formula & space group & system & method & remark & electron effective mass m* [m_e] \\
\hline
scheelite zirconium germanate & - & -0.5% (001) biaxial strain & GLLB-SC & - & 0.89 \\
HgMg2S3 & P3m1 & - & PBEsol & - & 0.15 \\
SnC2O4 (tin(II) oxalate) & C2/c, no. 15 & -1.5% (001) biaxial strain, out-of-plane dimension fixed & r²SCAN+rVV10 & doubtful: the result may have an error that comes from the set-up or the analysis & 5.05 \\
Ag2I4BrCl & Pm, no. 6 & - & PBEsol & - & 0.47 \\